First-principles data

GGA-PBE gives Mn₂PI in Cm (uniaxial [100] strain of -3%) a longest I bond length in the first coordination shell of 3.149 Å and a strain averaged over the two transverse directions of 0.311 %.

MACE-MPA-0 (machine-learned potential) gives sodium silver selenide (NaAgSe) in P4/nmm a minimum optical phonon frequency ω_min at the Γ point (imaginary modes negative) of 62.44 1/cm.

GGA-PBEsol predicts that intermetallic FeCo₆ in R3̄m ((0001) plane strained biaxially by +0.75%) has a volume per atom of 11 A^3/atom.

PET-OMat-S (machine-learned potential) predicts that TiNbRu₄NiAl₃ in Amm2 has a volume per atom of 14 A^3/atom.